Simulation summary

## Sb2Te3 (401) in C2/m, no. 12
r2SCAN+rVV10 results
E_surf: 0.24 J/m^2